Relaxed structures from a DFT study of a Ge dangling bond (backed by three Ge) near the interface of GeO2 on Ge(001)

They can include metastable forms and reference structures, such as a clean host or a free molecule. Learned potentials proposed many of the starting structures, and made any amorphous part.

A reaction's end (Ge124H8O63), relaxed in r2SCAN:
195
Lattice="11.3532 0 0 0 11.3532 0 0.4811 -0.3806 28.5721" pbc="T T T"
O 5.007 4.841 0.124
H 4.361 9.278 0.065
O 5.791 0.573 0.587
O 3.166 2.828 0.826
O 8.579 8.23 0.791
H 11.148 5.426 1.021
Ge 7.215 1.369 1.316
Ge 2.034 7.436 1.284
Ge 9.764 9.474 1.312
Ge 1.973 1.651 1.444
Ge 4.283 4.03 1.523
Ge 10.185 4.358 1.535
Ge 3.868 9.167 1.49
Ge 7.454 7.113 1.663
Ge 0.198 8.397 2.656
Ge 3.057 11.178 2.707
Ge 8.606 11.189 2.652
Ge 0.184 2.75 2.761
Ge 5.92 2.788 2.835
Ge 2.944 5.635 2.753
Ge 5.737 8.355 2.864
Ge 8.745 5.596 3.029
Ge 10.073 1.262 4.093
Ge 4.493 1.255 4.162
Ge 1.554 4.198 4.2
Ge 1.527 9.878 4.151
Ge 7.191 9.86 4.176
Ge 7.264 4.168 4.321
Ge 4.399 6.907 4.282
Ge 10.221 7.047 4.269
Ge 3.025 2.725 5.538
Ge 8.712 2.688 5.606
Ge 2.964 8.422 5.585
Ge 8.682 8.458 5.574
Ge 0.116 11.254 5.593
Ge 5.816 5.544 5.717
Ge 0.204 5.584 5.691
Ge 5.857 11.255 5.664
Ge 1.573 1.332 6.972
Ge 10.106 4.137 7.037
Ge 7.275 7.026 7.015
Ge 4.404 9.821 7.022
Ge 10.071 9.846 7.05
Ge 7.29 1.309 7.064
Ge 4.4 4.101 7.073
Ge 1.61 7.004 7.08
Ge 2.981 -0.092 8.401
Ge 0.185 2.732 8.445
Ge 8.673 5.581 8.416
Ge 5.844 8.418 8.447
Ge 8.682 -0.101 8.5
Ge 5.851 2.711 8.47
Ge 3.013 5.563 8.489
Ge 0.148 8.41 8.455
Ge 7.267 4.177 9.845
Ge 1.592 9.835 9.837
Ge 4.395 1.297 9.853
Ge 10.13 1.321 9.888
Ge 1.581 4.14 9.899
Ge 4.454 6.988 9.887
Ge 10.076 6.979 9.867
Ge 7.242 9.831 9.901
Ge 0.201 -0.126 11.281
Ge 5.777 -0.116 11.29
Ge 3.02 2.718 11.309
Ge 8.706 2.79 11.251
Ge 5.853 5.551 11.302
Ge 11.495 5.566 11.287
Ge 3.021 8.438 11.264
Ge 8.665 8.393 11.303
Ge 7.203 1.396 12.579
Ge 1.589 7.009 12.642
Ge 1.628 1.257 12.725
Ge 4.426 4.154 12.742
Ge 10.104 4.161 12.749
Ge 7.239 6.972 12.732
Ge 10.132 9.81 12.685
Ge 4.385 9.834 12.776
Ge 8.628 -0.034 13.887
Ge 11.57 2.684 14.088
Ge 2.967 5.604 14.088
Ge 11.586 8.387 14.132
Ge 5.854 2.724 14.152
Ge 8.682 5.604 14.167
Ge 5.784 8.368 14.154
Ge 2.994 -0.116 14.282
Ge 7.321 9.86 15.315
Ge 10.064 1.244 15.374
Ge 1.631 4.117 15.494
Ge 7.263 4.169 15.573
Ge 4.274 7.018 15.625
Ge 10.185 6.963 15.571
Ge 4.526 1.264 15.66
Ge 1.559 9.774 15.735
Ge 9.17 8.943 16.578
Ge 10.89 10.765 16.73
Ge 8.95 2.88 16.786
Ge 3.337 3.036 16.922
Ge 11.36 5.262 16.898
Ge 5.641 5.458 16.891
Ge 6.035 11.126 16.904
O 10.111 4.084 17.324
Ge 2.955 8.399 17.289
O 4.492 4.253 17.534
H 6.92 0.619 17.815
H 0.594 5.629 18.24
O 6.383 6.439 18.183
O 8.406 8.825 18.189
O 8.464 2.154 18.335
O 10.797 0.159 18.354
O 2.517 2.472 18.391
Ge 4.712 9.721 18.391
O 2.103 7.431 18.59
O 3.962 11.085 19.243
O 10.686 7.495 19.345
O 6.742 3.904 19.564
O 5.514 8.744 19.65
Ge 9.202 8.394 19.682
O 1.111 9.743 19.685
Ge 8.25 3.021 19.828
Ge 6.361 7.217 19.755
Ge 0.967 8.005 19.809
Ge 11.075 10.791 19.913
Ge 2.609 2.962 20.065
O 9.634 4.013 20.182
O 3.85 4.163 20.298
O 1.125 3.768 20.469
O 7.964 7.457 20.46
O 9.719 9.844 20.528
Ge 5.51 4.405 20.726
Ge 3.973 0.228 20.905
O 5.641 6.134 20.944
O 11.492 0.736 20.965
O 2.859 1.555 21.065
O 8.048 1.908 21.159
O 5.602 0.698 21.331
Ge 10.96 3.9 21.312
O 1.259 7.59 21.482
O 3.503 10.223 21.885
Ge 6.579 1.91 22.113
O 10.891 5.435 22.096
O 5.888 3.522 22.191
O 10.689 2.753 22.593
O 5.701 8.425 22.582
Ge 11.225 1.096 22.653
Ge 0.436 6.736 22.785
O 10.037 -0.006 23.243
Ge 4.424 9.501 23.174
O 3.395 2.824 23.594
O 10.462 7.572 23.618
O 1.271 0.967 23.695
O 6.99 1.518 23.746
O 7.72 6.436 23.713
Ge 6.131 7.194 23.781
O 1.714 6.253 23.884
O 4.69 6.156 23.964
H 4.007 3.413 24.053
O 3.229 8.629 24.102
O 5.023 10.831 24.143
Ge 3.195 6.939 24.546
Ge 6.562 0.092 24.65
Ge 2.101 2.221 24.59
Ge 9.256 6.738 24.613
O 7.926 10.348 24.639
Ge 9.526 -0.278 24.901
O 0.993 3.536 24.884
O 10.056 5.256 25.105
O 6.042 8.25 25.189
H 5.387 4.131 25.577
O 10.493 9.787 25.552
H 5.505 3.417 25.75
H 9.505 0.974 25.752
O 2.816 1.509 26.019
Ge 11.247 4.312 25.978
O 8.753 7.64 26.042
O 6.41 0.679 26.294
O 3.096 6.71 26.28
Ge 7.109 8.022 26.541
O 1.712 10.178 26.486
O 10.383 3.012 26.792
O 0.456 7.725 26.905
Ge 11.531 9.444 26.886
Ge 2.661 0.148 27.085
O 0.87 5.103 27.208
O 6.402 6.611 27.285
Ge 1.743 6.63 27.421
O 6.924 9.463 27.517
O 4.2 10.766 27.48
Ge 5.94 10.938 27.563
O 8.12 4.352 27.657
Ge 9.361 3.228 28.214
Ge 6.954 5.416 28.446
O 10.809 9.918 28.415
O 1.78 0.656 28.509
O 8.608 1.654 28.517

A reaction's end (Ge124H8O63), relaxed in r2SCAN:
195
Lattice="11.3532 0 0 0 11.3532 0 0.4811 -0.3806 28.5721" pbc="T T T"
O 4.985 4.864 0.133
H 4.351 9.276 0.081
O 5.775 0.528 0.602
O 3.163 2.829 0.825
O 8.578 8.246 0.767
Ge 7.202 1.343 1.32
Ge 9.76 9.478 1.316
Ge 10.418 4.582 1.361
Ge 2.073 7.466 1.383
Ge 1.953 1.675 1.467
Ge 4.289 4.02 1.527
Ge 3.906 9.201 1.526
Ge 7.481 7.107 1.658
Ge 0.126 2.81 2.693
Ge 0.182 8.405 2.684
Ge 3.055 11.203 2.723
Ge 8.612 11.193 2.665
Ge 5.933 2.784 2.835
Ge 2.959 5.609 2.787
Ge 8.832 5.563 2.933
Ge 5.769 8.347 2.874
Ge 10.097 1.281 4.075
Ge 4.5 1.266 4.173
Ge 1.53 4.173 4.193
Ge 1.538 9.885 4.162
Ge 7.206 9.858 4.189
Ge 7.311 4.189 4.273
Ge 4.415 6.91 4.291
Ge 10.204 7.029 4.27
Ge 3.024 2.731 5.541
Ge 8.72 2.693 5.587
Ge 2.974 8.423 5.591
Ge 8.69 8.454 5.584
Ge 0.119 11.263 5.591
Ge 5.847 5.536 5.699
Ge 0.208 5.583 5.687
Ge 5.866 11.26 5.668
Ge 1.579 1.333 6.976
Ge 10.109 4.137 7.032
Ge 7.28 7.024 7.019
Ge 4.413 9.825 7.025
Ge 7.302 1.319 7.058
Ge 4.414 4.106 7.062
Ge 1.615 7.002 7.078
Ge 10.081 9.849 7.051
Ge 2.986 -0.09 8.404
Ge 0.189 2.734 8.444
Ge 8.68 5.58 8.416
Ge 5.85 8.418 8.448
Ge 8.689 -0.095 8.497
Ge 5.859 2.714 8.466
Ge 3.026 5.566 8.483
Ge 0.157 8.411 8.454
Ge 7.271 4.179 9.846
Ge 1.598 9.837 9.839
Ge 4.403 1.301 9.852
Ge 10.135 1.324 9.889
Ge 1.589 4.143 9.895
Ge 4.458 6.99 9.889
Ge 10.083 6.98 9.866
Ge 7.249 9.834 9.898
Ge 0.205 -0.123 11.282
Ge 5.783 -0.113 11.289
Ge 3.026 2.721 11.307
Ge 8.711 2.793 11.253
Ge 5.858 5.553 11.303
Ge 11.503 5.568 11.286
Ge 3.026 8.44 11.268
Ge 8.671 8.396 11.301
Ge 7.207 1.399 12.58
Ge 1.593 7.012 12.646
Ge 1.634 1.261 12.724
Ge 4.429 4.156 12.743
Ge 10.11 4.165 12.75
Ge 7.244 6.975 12.731
Ge 10.136 9.813 12.686
Ge 4.39 9.838 12.776
Ge 8.632 -0.031 13.888
Ge 11.576 2.688 14.089
Ge 2.971 5.606 14.092
Ge 11.586 8.389 14.134
Ge 5.857 2.726 14.153
Ge 8.686 5.608 14.168
Ge 5.79 8.371 14.155
Ge 2.999 -0.111 14.281
Ge 7.323 9.866 15.317
Ge 10.069 1.248 15.375
Ge 1.632 4.122 15.5
Ge 7.266 4.172 15.574
Ge 4.28 7.021 15.626
Ge 10.185 6.967 15.577
Ge 4.527 1.268 15.664
Ge 1.559 9.782 15.732
Ge 9.171 8.951 16.582
Ge 10.893 10.773 16.737
Ge 8.953 2.883 16.786
Ge 6.036 -0.224 16.908
Ge 3.339 3.04 16.927
Ge 11.359 5.265 16.903
Ge 5.644 5.46 16.895
O 10.112 4.084 17.336
Ge 2.957 8.406 17.28
O 4.494 4.257 17.543
H 6.92 0.619 17.824
H 0.592 5.632 18.247
O 6.396 6.423 18.197
O 8.4 8.839 18.192
O 8.464 2.147 18.333
O 10.807 0.173 18.363
O 2.521 2.477 18.401
Ge 4.711 9.719 18.39
O 2.098 7.446 18.586
O 10.681 7.514 19.347
O 3.955 11.076 19.254
O 6.736 3.886 19.572
Ge 9.196 8.413 19.684
O 5.502 8.734 19.651
O 1.113 9.759 19.708
Ge 8.245 3.004 19.829
Ge 6.364 7.216 19.759
Ge 0.964 8.02 19.802
Ge 11.074 10.806 19.922
Ge 2.613 2.965 20.073
O 9.631 3.992 20.19
O 3.848 4.172 20.313
O 1.127 3.768 20.489
O 7.963 7.474 20.468
O 9.716 9.86 20.534
Ge 5.512 4.401 20.734
Ge 3.965 0.221 20.912
O 11.485 0.75 20.984
O 5.662 6.128 20.959
O 2.863 1.558 21.075
O 8.045 1.893 21.165
O 5.597 0.678 21.349
Ge 10.957 3.895 21.316
O 1.258 7.588 21.473
O 3.479 10.231 21.907
Ge 6.575 1.896 22.116
O 10.87 5.435 22.091
O 5.883 3.508 22.197
O 10.701 2.769 22.626
O 5.677 8.429 22.574
Ge 11.216 1.103 22.672
Ge 0.425 6.736 22.765
Ge 4.407 9.501 23.185
O 10.029 -0.001 23.259
O 3.367 2.86 23.595
O 10.454 7.573 23.606
O 1.247 0.988 23.74
O 7.708 6.432 23.674
O 6.98 1.51 23.754
Ge 6.116 7.184 23.753
O 4.678 6.138 23.929
O 1.698 6.243 23.865
H 4.012 3.412 24.056
O 3.221 8.614 24.118
O 5.009 10.823 24.161
Ge 3.187 6.914 24.514
Ge 2.106 2.233 24.613
Ge 9.23 6.749 24.579
O 7.914 10.338 24.634
Ge 6.551 0.085 24.661
Ge 9.509 -0.289 24.913
O 1.032 3.584 24.951
O 10.036 5.258 25.079
O 6.03 8.222 25.174
H 5.355 4.127 25.6
O 10.472 9.766 25.556
H 5.496 3.41 25.744
H 9.485 0.954 25.777
Ge 11.138 4.239 25.937
O 2.833 1.541 26.04
O 8.74 7.624 26.021
O 3.095 6.617 26.247
O 6.407 0.669 26.304
O 1.692 10.24 26.445
Ge 7.093 8 26.532
O 10.344 2.989 26.83
O 0.536 7.753 26.864
Ge 11.54 9.47 26.878
Ge 2.669 0.167 27.097
O 0.813 5.146 27.23
O 6.401 6.585 27.268
Ge 1.848 6.754 27.474
O 6.916 9.446 27.497
O 4.195 10.742 27.453
Ge 5.935 10.921 27.569
O 8.105 4.316 27.681
H 0.482 4.88 28.157
Ge 9.341 3.207 28.328
O 10.839 9.908 28.418
O 1.789 0.652 28.522
O 8.563 1.612 28.496
Ge 6.956 5.405 28.452

A reaction's end (Ge124H8O63), relaxed in r2SCAN:
195
Lattice="11.3532 0 0 0 11.3532 0 0.4811 -0.3806 28.5721" pbc="T T T"
H 4.348 9.275 0.07
O 4.873 4.992 0.172
O 5.8 0.554 0.586
O 3.145 2.839 0.834
O 8.479 8.346 0.838
H 11.163 5.363 0.999
Ge 7.224 1.342 1.321
Ge 2.03 7.429 1.292
Ge 9.758 9.499 1.334
Ge 1.959 1.654 1.449
Ge 4.246 4.052 1.537
Ge 10.168 4.338 1.542
Ge 3.855 9.166 1.496
Ge 7.431 7.127 1.658
Ge 0.187 8.392 2.657
Ge 3.047 11.181 2.708
Ge 8.602 11.193 2.688
Ge 0.166 2.738 2.776
Ge 5.921 2.802 2.803
Ge 2.911 5.632 2.788
Ge 5.712 8.342 2.876
Ge 8.743 5.614 3.018
Ge 4.492 1.269 4.147
Ge 10.059 1.266 4.118
Ge 1.524 4.193 4.22
Ge 7.176 9.848 4.182
Ge 1.514 9.882 4.152
Ge 7.255 4.18 4.305
Ge 4.374 6.907 4.301
Ge 10.211 7.052 4.278
Ge 3.017 2.725 5.538
Ge 8.695 2.702 5.611
Ge 2.946 8.429 5.595
Ge 8.669 8.457 5.584
Ge 0.107 11.253 5.604
Ge 5.807 5.544 5.717
Ge 0.182 5.585 5.706
Ge 5.845 11.261 5.658
Ge 1.567 1.332 6.976
Ge 7.264 7.024 7.021
Ge 4.393 9.829 7.023
Ge 7.277 1.312 7.063
Ge 4.391 4.101 7.074
Ge 10.087 4.141 7.05
Ge 1.596 7.006 7.088
Ge 10.061 9.845 7.057
Ge 2.972 -0.09 8.408
Ge 0.176 2.732 8.446
Ge 8.658 5.583 8.428
Ge 5.834 8.421 8.446
Ge 8.672 -0.096 8.501
Ge 5.84 2.711 8.473
Ge 3.005 5.565 8.49
Ge 11.49 8.411 8.463
Ge 1.583 9.836 9.842
Ge 4.387 1.299 9.859
Ge 10.122 1.322 9.89
Ge 1.572 4.141 9.9
Ge 7.255 4.176 9.852
Ge 4.445 6.99 9.888
Ge 10.066 6.98 9.874
Ge 7.233 9.833 9.902
Ge 0.193 -0.124 11.284
Ge 5.77 -0.114 11.292
Ge 3.011 2.721 11.312
Ge 8.699 2.791 11.255
Ge 5.844 5.553 11.305
Ge 11.488 5.567 11.29
Ge 3.014 8.439 11.267
Ge 8.656 8.397 11.306
Ge 7.197 1.397 12.582
Ge 1.583 7.009 12.644
Ge 1.621 1.258 12.726
Ge 4.417 4.156 12.744
Ge 7.233 6.973 12.735
Ge 10.125 9.812 12.688
Ge 10.098 4.161 12.752
Ge 4.379 9.835 12.777
Ge 8.622 -0.033 13.891
Ge 11.565 2.686 14.091
Ge 2.961 5.606 14.092
Ge 11.58 8.387 14.131
Ge 5.848 2.727 14.152
Ge 8.678 5.605 14.169
Ge 5.78 8.37 14.155
Ge 2.989 -0.115 14.281
Ge 7.317 9.861 15.319
Ge 10.061 1.244 15.376
Ge 1.626 4.118 15.498
Ge 7.258 4.169 15.574
Ge 4.273 7.02 15.624
Ge 10.182 6.964 15.573
Ge 4.521 1.265 15.66
Ge 1.556 9.774 15.732
Ge 9.168 8.944 16.579
Ge 10.89 10.765 16.73
Ge 8.944 2.878 16.786
Ge 6.03 -0.225 16.904
Ge 3.335 3.036 16.923
Ge 11.354 5.261 16.9
Ge 5.639 5.461 16.892
O 10.1 4.088 17.322
Ge 2.955 8.398 17.285
O 4.492 4.253 17.532
H 6.914 0.622 17.817
H 0.586 5.62 18.245
O 6.377 6.443 18.187
O 8.411 8.825 18.193
O 8.466 2.155 18.339
O 10.809 0.154 18.356
O 2.522 2.473 18.395
Ge 4.706 9.724 18.392
O 2.104 7.413 18.574
O 3.962 11.093 19.244
O 10.686 7.479 19.351
O 6.75 3.913 19.563
O 5.512 8.75 19.65
Ge 9.208 8.391 19.683
O 1.12 9.72 19.671
Ge 8.257 3.028 19.829
Ge 6.361 7.225 19.757
Ge 0.973 7.983 19.798
Ge 11.093 10.778 19.909
Ge 2.62 2.971 20.066
O 9.643 4.019 20.183
O 3.856 4.181 20.291
O 1.133 3.772 20.472
O 7.965 7.462 20.462
O 9.735 9.838 20.528
Ge 5.516 4.412 20.724
Ge 3.985 0.236 20.906
O 11.538 0.71 20.963
O 5.651 6.14 20.951
O 2.888 1.575 21.076
O 8.054 1.918 21.16
O 5.618 0.696 21.332
Ge 10.968 3.89 21.314
O 1.281 7.557 21.466
O 3.513 10.234 21.886
Ge 6.586 1.915 22.114
O 10.903 5.41 22.13
O 5.888 3.524 22.187
Ge 11.258 1.079 22.647
O 10.687 2.723 22.573
O 5.708 8.428 22.565
Ge 0.457 6.724 22.782
O 10.079 -0.032 23.242
Ge 4.44 9.508 23.168
O 3.388 2.876 23.612
O 10.482 7.578 23.597
O 1.314 0.969 23.678
O 7.001 1.529 23.747
O 7.733 6.441 23.684
Ge 6.138 7.187 23.754
O 4.697 6.149 23.944
O 1.73 6.252 23.893
H 3.925 3.56 24.032
O 3.241 8.633 24.089
O 5.042 10.833 24.142
Ge 3.216 6.947 24.543
Ge 2.098 2.238 24.593
Ge 9.265 6.753 24.583
O 7.944 10.358 24.632
Ge 6.579 0.101 24.651
Ge 9.547 -0.279 24.897
O 0.928 3.501 24.866
O 10.054 5.283 25.125
O 6.044 8.242 25.165
O 10.497 9.783 25.567
H 9.533 0.983 25.733
O 2.813 1.533 26.024
Ge 11.245 4.325 25.987
O 8.76 7.667 26.007
O 6.429 0.673 26.299
O 3.14 6.738 26.28
Ge 7.108 8.017 26.516
O 1.715 10.201 26.477
O 10.347 3.058 26.81
O 0.499 7.728 26.885
Ge 11.55 9.445 26.892
Ge 2.661 0.168 27.087
O 0.96 5.082 27.162
O 6.456 6.564 27.22
Ge 1.782 6.631 27.413
O 6.898 9.441 27.507
O 4.198 10.784 27.485
Ge 5.94 10.931 27.56
H 9.746 6.323 27.667
O 7.914 4.132 27.754
Ge 9.32 3.188 28.239
H 10.088 5.893 28.166
O 10.829 9.903 28.425
O 1.771 0.667 28.509
O 8.702 1.555 28.548
Ge 6.911 5.402 28.454

A reaction's end (Ge124H8O63), relaxed in r2SCAN:
195
Lattice="11.3532 0 0 0 11.3532 0 0.4811 -0.3806 28.5721" pbc="T T T"
H 4.347 9.272 0.07
O 4.861 5.014 0.177
O 5.809 0.549 0.591
O 3.148 2.843 0.833
O 8.52 8.316 0.838
H 11.151 5.386 0.985
Ge 7.23 1.339 1.327
Ge 2.034 7.428 1.298
Ge 9.763 9.508 1.34
Ge 1.959 1.66 1.45
Ge 4.245 4.058 1.538
Ge 10.169 4.354 1.536
Ge 3.855 9.168 1.497
Ge 7.437 7.127 1.659
Ge 0.194 8.4 2.66
Ge 3.049 11.186 2.708
Ge 8.602 11.193 2.697
Ge 0.166 2.751 2.771
Ge 5.925 2.806 2.8
Ge 2.914 5.634 2.795
Ge 5.719 8.35 2.873
Ge 8.743 5.615 3.022
Ge 4.495 1.274 4.146
Ge 10.066 1.272 4.117
Ge 1.525 4.196 4.223
Ge 7.178 9.849 4.19
Ge 1.52 9.886 4.155
Ge 7.258 4.179 4.308
Ge 4.383 6.911 4.3
Ge 10.213 7.057 4.276
Ge 3.02 2.728 5.539
Ge 8.699 2.704 5.612
Ge 2.953 8.432 5.596
Ge 8.673 8.459 5.587
Ge 0.111 11.258 5.604
Ge 5.811 5.547 5.719
Ge 0.184 5.591 5.706
Ge 5.846 11.266 5.66
Ge 1.571 1.335 6.978
Ge 7.268 7.026 7.024
Ge 4.396 9.833 7.026
Ge 7.28 1.315 7.065
Ge 4.394 4.104 7.075
Ge 10.09 4.145 7.051
Ge 1.6 7.01 7.087
Ge 10.065 9.85 7.058
Ge 2.975 -0.086 8.41
Ge 0.18 2.737 8.447
Ge 8.662 5.586 8.43
Ge 5.837 8.425 8.448
Ge 8.675 -0.093 8.502
Ge 5.843 2.715 8.474
Ge 3.008 5.569 8.491
Ge 11.494 8.415 8.463
Ge 1.586 9.84 9.844
Ge 4.39 1.303 9.86
Ge 10.125 1.325 9.891
Ge 1.575 4.145 9.902
Ge 7.258 4.179 9.854
Ge 4.448 6.994 9.889
Ge 10.07 6.984 9.874
Ge 7.237 9.836 9.903
Ge 0.195 -0.12 11.285
Ge 5.773 -0.111 11.293
Ge 3.014 2.724 11.313
Ge 8.702 2.794 11.256
Ge 5.846 5.556 11.306
Ge 11.491 5.571 11.291
Ge 3.017 8.442 11.268
Ge 8.66 8.4 11.307
Ge 7.2 1.4 12.583
Ge 1.586 7.012 12.645
Ge 1.624 1.262 12.727
Ge 4.42 4.159 12.745
Ge 7.236 6.976 12.735
Ge 10.128 9.815 12.689
Ge 10.101 4.165 12.753
Ge 4.382 9.838 12.778
Ge 8.625 -0.03 13.892
Ge 11.568 2.689 14.092
Ge 2.964 5.609 14.093
Ge 11.583 8.39 14.132
Ge 5.851 2.73 14.153
Ge 8.68 5.608 14.171
Ge 5.783 8.373 14.156
Ge 2.992 -0.112 14.282
Ge 7.319 9.864 15.319
Ge 10.063 1.247 15.377
Ge 1.629 4.121 15.499
Ge 7.26 4.173 15.575
Ge 4.276 7.023 15.625
Ge 10.185 6.966 15.574
Ge 4.524 1.268 15.661
Ge 1.558 9.777 15.732
Ge 9.17 8.947 16.58
Ge 10.892 10.767 16.73
Ge 8.946 2.881 16.787
Ge 6.032 -0.223 16.905
Ge 3.338 3.039 16.923
Ge 11.357 5.264 16.901
Ge 5.641 5.464 16.893
O 10.103 4.09 17.322
Ge 2.958 8.401 17.284
O 4.493 4.256 17.533
H 6.917 0.624 17.818
H 0.588 5.622 18.247
O 6.378 6.445 18.189
O 8.412 8.827 18.193
O 8.466 2.157 18.338
O 10.809 0.158 18.356
O 2.525 2.474 18.395
Ge 4.708 9.726 18.393
O 2.104 7.418 18.572
O 3.964 11.095 19.245
O 10.687 7.483 19.35
O 6.749 3.913 19.565
Ge 9.208 8.393 19.683
O 5.513 8.751 19.651
O 1.121 9.725 19.673
Ge 8.256 3.029 19.829
Ge 6.362 7.226 19.759
Ge 0.974 7.987 19.797
Ge 11.092 10.781 19.909
Ge 2.621 2.972 20.066
O 9.642 4.02 20.182
O 3.856 4.181 20.295
O 1.132 3.773 20.469
O 7.966 7.463 20.463
O 9.734 9.84 20.528
Ge 5.517 4.413 20.727
Ge 3.986 0.239 20.907
O 11.531 0.714 20.964
O 5.652 6.14 20.953
O 2.887 1.576 21.076
O 8.055 1.919 21.162
O 5.618 0.699 21.334
Ge 10.967 3.891 21.312
O 1.284 7.557 21.464
O 3.514 10.237 21.888
Ge 6.587 1.916 22.117
O 10.903 5.412 22.124
O 5.888 3.525 22.19
Ge 11.248 1.081 22.647
O 10.687 2.728 22.574
O 5.704 8.427 22.567
Ge 0.454 6.727 22.777
O 10.063 -0.022 23.242
Ge 4.439 9.51 23.17
O 3.382 2.869 23.618
O 10.476 7.581 23.585
O 1.302 0.965 23.679
O 7.003 1.527 23.75
O 7.724 6.436 23.684
Ge 6.13 7.185 23.758
O 4.686 6.151 23.947
O 1.721 6.258 23.896
H 3.915 3.555 24.038
O 3.235 8.639 24.087
O 5.044 10.833 24.145
Ge 3.207 6.954 24.544
Ge 2.09 2.231 24.596
Ge 9.261 6.76 24.575
O 7.945 10.354 24.64
Ge 6.581 0.1 24.654
Ge 9.549 -0.281 24.901
O 0.926 3.499 24.872
O 10.049 5.289 25.123
O 6.028 8.239 25.169
O 10.531 9.797 25.555
H 9.529 0.978 25.743
O 2.803 1.515 26.022
Ge 11.24 4.329 25.986
O 8.759 7.713 25.969
O 6.434 0.67 26.304
O 3.123 6.756 26.282
Ge 7.113 8.019 26.507
O 1.734 10.163 26.516
O 10.334 3.065 26.806
O 0.466 7.722 26.943
Ge 11.544 9.445 26.907
Ge 2.662 0.157 27.095
O 0.953 5.085 27.163
O 6.487 6.548 27.199
Ge 1.776 6.631 27.424
O 6.896 9.432 27.513
O 4.205 10.79 27.495
H 9.572 5.828 27.645
Ge 5.947 10.929 27.564
O 7.896 4.105 27.78
H 10.001 6.301 28.022
Ge 9.323 3.179 28.247
O 10.803 9.924 28.425
O 1.77 0.67 28.511
Ge 6.909 5.402 28.457
O 8.72 1.541 28.558
